Computed values

| compound | space group | case | functional | remark | result | measured |
|---|---|---|---|---|---|---|
| GaAlIn6S8 | Amm2, no. 38 | - | PBEsol | - | calculated band-gap energy 0.66 eV | - |
| CuMnO2 | P4/mmm | - | PBEsol | - | magnetization M 0.00 μB/atom | - |
| NaK2Cl3 | I4/mmm, no. 139 | (001)-plane biaxial strain: -1% | PBE | - | electron band mass 0.45 m_e | - |
| TiO2 | P3_121, no. 152 | +1% axial strain in the [11-20] direction | PBE | - | calculated direct band gap 3.432 eV | unstrained TiO2 (anatase, I41/amd): smallest direct gap 3.5 eV |
| KAgI2 | P-3m1 | - | LDA | - | electron band mass 0.22 m_e | - |
| LaBiAl2O6 | P42/mcm | at 16 GPa | r²SCAN | - | electron band mass 0.48 m_e | - |
| HfNi5 | F-43m | +3% shear strain between [110] and [001] | PBEsol | doubtful: the k-mesh, or the interpolation on it, may be too coarse | density of states within about 0.2 eV of the Fermi energy 1.102 states/eV per atom | - |
| In2Tl2IClBr2 | P4mm, no. 99 | - | PET-OMAD-S (machine-learned potential) | without LO-TO splitting | ω_max(Γ) 108 cm-1 | - |